First-principles data

O(2×2)/Ru(0001) surface with hcp-site O at 1/4 ML coverage, I atom (bonded to Ti, and to Ru of the surface) of intact adsorbed TiI4, surface coverage 0.99 nm⁻²; r²SCAN+rVV10 (remark: partly dissociated, with a bond stretched by over 18%; at best metastable, as a reacted form is lower; a bond of the surface opens); bond length I-Ti 2.77 Å; bond length I-Ru (to the surface) 2.70 Å; height above the adsorbate-free surface's top heavy atom 1.5 Å